Computed values

BN (P-6m2)
functional: rev-vdW-DF2
incompressibility: 140 GPa
lab value: BN (4-coordinate): bulk modulus 369 GPa